1. Ta2VS6 in C2/m: r²SCAN+rVV10 resistivity times mean free path along worst axis 492 ×10⁻¹⁶ Ω m²
2. Hf1 Mg1 Ta1 in Cmme: r2SCAN electrons per atom (filled shells, Hf 5d) 3.3, band centre from the Fermi level (filled shells, Hf 5d) -1.57 eV, electrons per atom (filled shells, Ta 5d) 4.0, band centre from the Fermi level (filled shells, Ta 5d) -1.68 eV
3. YbMnCoGe2 in I-4m2: r2SCAN magnetic moment 0.46 μB/atom
4. Ga2 S1 Se1 Te1 in Cc: r²SCAN + spin-orbit coupling valence spin splitting 52 meV, conduction spin splitting 12 meV, conduction spin splitting coefficient α 0.60 eV Å
5. Co1 Ga1 Ni1 Zn1 in F-43m: r2SCAN mean Bader charge (Co) -0.13 e, mean Bader charge (Ni) -0.35 e, mean Bader charge (Zn) 0.24 e, mean Bader charge (Ga) 0.25 e
6. Ce5C2Cl9 in P-1: r²SCAN+U shifted to the HSE06 gap refractive index at 589 nm (at 27° from a) 2.28, refractive index at 589 nm (at 58° from b) 2.31, refractive index at 589 nm (at 3° from c) 2.60
7. C12H12Br2N2Zn in P-1: r²SCAN+rVV10 bulk modulus 15 GPa
8. zinc phosphorus trisulfide in P-1: r²SCAN+rVV10 bulk over shear modulus 1.78, longitudinal sound speed 3.93 km/s, transverse sound speed 2.23 km/s, mean sound speed 2.48 km/s, Debye temperature 267 K, minimum lattice thermal conductivity 0.61 W/(m K)
9. tetragonal AgI in P4/nmm: r²SCAN+rVV10 formation energy -0.27 eV/atom [lab value: AgI (wurtzite, P63mc): formation enthalpy -64 kJ/mol]
10. CaMg8Ir4 in I4/mmm: r2SCAN mean Bader basin volume (Ca) 14.6 Å³, mean Bader basin volume (Mg) 7.3 Å³, mean Bader basin volume (Ir) 41.1 Å³
11. Fe6 Ir1 Rh1 in P4/mmm: r2SCAN colour CIELAB (L*) 81, colour CIELAB (a*) 0.00, colour CIELAB (b*) 8, colour CIELAB (C*) 8
12. Fe1 Ga2 Ni1 in P4/mmm: r2SCAN magnetisation 0.54 T, spin polarisation at Fermi level 18 %